(100) Nb₂W₂Mo₃ surface (C2/m), 9.9 Å film; PBEsol; WF 4.00 eV